Calculated properties

## AlY3N (No. 221)
vdW-DF3-opt2 results
density of states within about 0.4 eV of the Fermi level: 0.388 states/eV per atom
highest zone-centre vibration of the computed cell: 433.5 cm⁻¹

## Tl2CaTe4 (No. 66), fixed CaIn2Te4 cell
LDA results
density of states within about 0.4 eV of the Fermi level: 0.254 states/eV per atom

## ZnNiAs (No. 216)
mBEEF results
density of states within about 0.4 eV of the Fermi level: 0.380 states/eV per atom

## PbZrHf2Se8 (No. 156)
LDA results
density of states within about 0.4 eV of the Fermi level: 0.191 states/eV per atom